DFT results

DFT (LDA) run on tetragonal BaAl2Si2 (101) (I4/mmm), 4.0 Å slab (remark: doubtful: it includes the strain energy of another functional's geometry) finished: surface energy = 1.12 J/m2
MACE-MPA-0 (machine-learned potential) run on monoclinic CuWO4 (001) (P2_1/c), 5.3 Å slab (remark: not the ground state) finished: surface energy = 0.39 J/m2
HISS run on orthorhombic Cu2GeS3 (110) (Cmc2_1), 11.1 Å slab (remark: doubtful: it includes the strain energy of another functional's geometry) finished: surface energy = 0.42 J/m2
DFT-PBEsol run on tetragonal Ti3MoC4 (100) (I4/mmm), 10.7 Å slab finished: surface energy = 1.69 J/m2
PET-OMat-S (machine-learned potential) run on TlSe-type TlInTe2 (101), 5.4 Å slab finished: surface energy = 0.09 J/m2
HSE12s run on tetragonal Zr2InAl (100) (I-4m2), 4.1 Å slab (remark: doubtful: it includes the strain energy of another functional's geometry) finished: surface energy = 1.66 J/m2
BEEF-vdW run on trigonal Ni3Cu2Al (0001) (P-3m1), 18.5 Å slab (remark: doubtful: it includes the strain energy of another functional's geometry) finished: surface energy = 1.90 J/m2
r2SCAN+rVV10 run on tetragonal Sc2Ge (001) (P4/nmm), 7.4 Å slab finished: surface energy = 1.13 J/m2
r2SCAN+SOC run on monoclinic HfTa6Mo2 (100) (C2/m), 9.8 Å slab (remark: doubtful: it includes the strain energy of another functional's geometry) finished: surface energy = 3.21 J/m2
DFT-HSE06 run on monoclinic MgPb4Se5 (100) (C2/m), 12.2 Å slab finished: surface energy = 0.32 J/m2
DFT (LDA) run on Sr3CaZn2 (P4mm), (110) surface, 8.1 Å film (remark: doubtful: it includes the strain energy of another functional's geometry) finished: surface energy = 0.78 J/m2
r2SCAN+D4 run on monoclinic CdZn4Te5 (010) (Cm), 4.3 Å slab finished: surface energy = 0.33 J/m2
DFT-PBEsol run on hexagonal Mn3Sn (10-10) (P6_3/mmc), 13.9 Å slab (remark: doubtful) finished: surface energy = 1.29 J/m2
SevenNet-l3i5 (machine-learned potential) run on monoclinic LaBiO2Se (110) (P2_1/m), 10.3 Å slab finished: surface energy = 0.45 J/m2
DFT-PBEsol run on tetragonal Fe2PtPdNi2 (110) (P4/mmm), 7.4 Å slab finished: surface energy = 2.26 J/m2
DFT-HSE06 run on YFePdSi2 (I-4m2), (100) surface, 7.9 Å film (remark: doubtful: it includes the strain energy of another functional's geometry) finished: surface energy = 1.31 J/m2